ScGaAl2O6 in R3, R3 order with 75% unlike pairs
functional: PBEsol
ΔE relative to the R3 ordered structure (100% unlike pairs): 11.65 meV atom⁻¹

ordered Hf₀.₅Ti₀.₅O₂ in P2₁2₁2
functional: LAK
calculated bandgap energy: 3.27 eV
experiment: Hf0.5Ti0.5O2 (orthorhombic, Pbcn): optical gap = 3.42 eV (film, annealed, indirect allowed transition, XPS Hf:Ti 0.38:0.62, optical absorption)

Zn₂SiGeP₄ in Pc
functional: r2SCAN
effective mass of electrons: 0.45 m0

ordered Ta₀.₇₅Nb₀.₂₅C in Cmmm
functional: MACE-MPA-0 (machine-learned potential)
bulk modulus B: 373 GPa

VSnTe₄ in P-3m1
functional: PBE+D3(BJ)
average DOS within approximately ±0.4 eV of the Fermi level: 0.750 states/eV per atom
spin polarisation near the Fermi level: 43.47 %
largest local spin magnetic moment μ_spin: 1.514 μB

otavite (CdCO3) in R-3c, -1.2% biaxial strain in the (10-10) plane
functional: PBE+D3
strain energy per atom: 1.316 meV atom⁻¹
mean in-plane normal stress in the tension-positive convention: -1.498 GPa

HfSiO₄ (hafnium orthosilicate) in P6₃mc
functional: r2SCAN+rVV10
calculated direct band gap: 5.186 eV

Zr₂TaNb₂N₅ in Imm2, +2% uniaxial strain parallel to [100]
functional: r2SCAN
a: 3.225 Å
b-axis length: 4.451 Å
lattice parameter c: 15.77 Å
crystallographic density Dx: 9.085 g/cm^3
average distance from each atom to its closest neighbor: 2.219 Å
minimum distance from N to its nearest neighbors: 2.187 Å

BaSrHfTiO₆ in F-43m, at 10 GPa
functional: CHGNet 0.3.0 (machine-learned potential)
atomic volume: 12.9 Å^3/atom

InGaAlN₃ in Imm2
functional: revPBE
hole effective mass mh* harmonically averaged over directions: 0.559 m0

CuInGeS₄ in I-4, biaxially strained by +2.4% in the (001) plane
functional: CHGNet 0.3.0 (machine-learned potential)
atomic volume: 23.2 Å^3/atom

ordered GaP₀.₇₅As₀.₂₅ in P-4m2
functional: r2SCAN
lowest Γ-point phonon frequency excluding acoustic modes (imaginary reported as negative): 91.40 cm-1

AgNiPbO₄ in Imma
functional: PBE+U
a: 6.178 Å
b-axis length: 6.794 Å
lattice parameter c: 8.985 Å

MnP-type iron arsenide in Pnma, biaxially strained by -0.8% in the (001) plane
functional: PBEsol
d_max from As to its first coordination shell: 2.462 Å
lattice strain Δd/d0 of the (001) planes: 0.659 %

wolframite-type iron(II) tungstate, spin-polarized, FM
functional: r2SCAN
total magnetic moment per atom: 0.67 μ_B/atom

PrMnB₃C in Pbam
functional: PBE
atomic volume: 10.1 Å^3/atom